Computed values

According to GGA-PBEsol, rhombohedral WCs3O3F3 (R3) (remark: doubtful) has an electron band mass of 3.04 m_0.

According to r²SCAN, cubic Sr3PBr3 (Pm-3m) has an electron band mass of 0.42 m_0.

According to r2SCAN+SOC, orthorhombic Ga2InBAs4 (Pmm2) (remark: doubtful) has an electron band mass of 0.06 m_0.

At the optB86b-vdW level, cubic GaAgFr2F6 (Fm-3m) shows an electron band mass of 0.40 m_0.

At the r²SCAN level, rhombohedral ordered Hg0.2Zn0.8S0.2Se0.8 (R3m) shows an electron band mass of 0.10 m_0.

According to GGA-PBEsol, tetragonal RaAg2SiS4 (I-42m) has an electron band mass of 0.21 m_0.

At the SCAN level, trigonal Al2CaGe2O8 (P-3) shows an electron band mass of 0.44 m_0.

According to GGA-PBEsol, triclinic InTlBr2Cl (P1) has an electron band mass of 0.38 m_0.

According to r²SCAN, rhombohedral ScIn3O6 (R-3) has an electron band mass of 0.27 m_0.

According to vdW-DF2, monoclinic ordered ScOI0.5Br0.5 (C2/m) (remark: doubtful) has an electron band mass of 2.35 m_0.

According to HSE06+D3(BJ), rhombohedral CdSbSe3 (R-3) has an electron band mass of 0.15 m_0.

According to DFT-LDA, orthorhombic ordered ZnSe0.4S0.4Te0.2 (Imm2) has an electron band mass of 0.11 m_0.

According to DFT-LDA, monoclinic In2ZnS2Se2 (C2) has an electron band mass of 0.13 m_0.

According to GGA-PBEsol, Sr2Ca2Mg2AsP3 (Cm) has an electron band mass of 0.33 m_0.

According to GGA-PBEsol, orthorhombic BeGePAs (I212121) has an electron band mass of 0.31 m_0.

According to r2SCAN+rVV10, SnHfSi2O8 (P2/m) has an electron band mass of 0.60 m_0.

At the GGA-PBEsol level, monoclinic ordered BeHgSe1.5S0.5 (Pm) shows an electron band mass of 0.12 m_0.

According to r2SCAN+rVV10, rhombohedral ordered GaTe0.5Se0.5 (R3m) (remark: doubtful) has an electron band mass of 0.14 m_0.

At the DFT-LDA level, AsSb3Se4Te2 (R3m) (remark: doubtful: the gap is so narrow that the bands may be inverted) shows an electron band mass of 0.14 m_0.

According to PBEsol+U, CaCdZnS3 (Cm) has an electron band mass of 0.24 m_0.

At the GGA-PBEsol level, tetragonal SnCeO4 (P4/nmm) (2 + 2 superlattice) shows an electron band mass of 0.29 m_0.

According to r²SCAN, monoclinic PbSnGe4S2Te4 (Cm) (remark: doubtful) has an electron band mass of 0.23 m_0.

At the r2SCAN+D4+SOC level, GaAlSb2 (Pmn21) shows an electron band mass of 0.16 m_0.

According to DFT-LDA, orthorhombic Au2Cs3Cl (Immm) has an electron band mass of 0.49 m_0.